When ordered Ba$_{0.5}$Sr$_{0.5}$HgSb (P$\bar{3}$m1, #164) (at a pressure of 6 GPa) is calculated with SOGGA, the average DOS within approximately ±0.2 eV of the Fermi level is 0.359 states/eV per atom.
We ran MS0 on Zr$_{6}$C (P$\bar{3}$1m, #162) and found that its average DOS within approximately ±0.2 eV of the Fermi level is 0.796 states/eV per atom.